InAlPSb in P21/m | r2SCAN+SOC | V/N: 23.1 A^3/atom
fluorite-type RaF2 (311), t_film = 9.5 Å | DFT-HSE06 | electron affinity χ: 1.05 eV
Nb6Al7 in R-3m | DFT-r2SCAN | V/N: 16.2 A^3/atom
Hf3Ir3Co3AlIn2 in Imm2 | vdW-DF2 | net magnetization: 0.25 μB/atom
Hf3Al2, (100)-oriented film, ≈11 Å thick, Al → Ga substitution at the outermost Al sites | DFT-PBEsol | mean NN distance: 2.741 Å | height difference Δz between the highest and lowest atoms: 10.18 Å | nearest-neighbor distance between a substituted site and the rest of the film: 2.618 Å
HfTaAg (110) in P4/nmm, t_film = 14.4 Å | MS-PBEl (remark: doubtful: it includes the strain energy of another functional's geometry) | surface energy γ: 1.82 J m⁻²
Hf3Cr2C2N3 in R3m, O-for-N substitution (site 1 of 3), site fraction 1/12 | DFT-PBEsol | lattice parameter a: 3.148 Å | unit cell dimension c: 36.59 Å | mean dopant–neighbour distance over the 6 closest atoms: 2.307 Å | ΔV_atom/V_atom: 0.155 %
TiAgZnIn in P4mm | DFT-r2SCAN | ΔEf: -0.14 eV atom⁻¹